KIF6 (space group R3); r²SCAN; formation enthalpy: -2.03 eV/atom
KBaBi (space group Pnma); r2SCAN+rVV10; formation enthalpy: -0.90 eV/atom